DFT results

| Compound | Case | Method | Remark | Electric quadrupole coupling constant C_Q of the O-17 nucleus [MHz] |
|---|---|---|---|---|
| amorphous InGaZnO4 of low density (4.75 g/cm³) | O atom (bonded to 1 In, 1 Ga and 2 Zn; to 1 In, 1 Ga and 1 Zn without the defect; 2.97 Å from the defect) at interstitial H (charge +1; as a hydroxyl; nearest metals Ga at 2.4 Å, In at 2.6 Å, Zn at 2.8 Å, Ga at 3.2 Å and Zn at 3.3 Å) | HSE06 on r²SCAN geometries | such values missed their lab check; a learned potential made the glass | 2.68 |